Simulation summary

r2SCAN meta-GGA gives PdTlSi (space group P2_13) a net magnetization of 0.00 μ_B/atom.
r2SCAN+U+rVV10 predicts that the LaCuO3(110) surface (space group Pm-3m) has a surface energy of 1.45 J/m².
the study of a defect (r2SCAN, against HSE06's band edges) predicts that the H interstitial in ordered Hg0.2Zn0.8Te (space group I-4) has an energy of formation of the defect with the Fermi energy at the gap centre, in the growth limit that favours it of 1.89 eV.
r2SCAN meta-GGA predicts that Mo2GeC (space group R-3m) has a net magnetization of 0.00 μ_B/atom.